low-density a-InGaZnO4 (ρ = 5.53 g/cm³), O atom (bonded to 4 In; 3.18 Å from the defect) at an O vacancy holding two H (charge +2; as one H on metal and a hydroxyl; the missing O was bonded to 2 In and 2 Zn; nearest metals In at 1.9 Å, In at 2.1 Å, Zn at 2.4 Å, Zn at 3.1 Å and Ga at 3.6 Å) by r²SCAN (remark: not checked against measurements; a learned potential made the glass; without the cell's charged background, about 0.2 eV higher per unit of positive charge; with the core hole its sign may differ) → initial-state O 1s binding-energy shift (relative to its element's mean in the defect-free film) -0.15 eV, initial-state O 1s binding-energy shift (relative to the same atom without the defect) 0.30 eV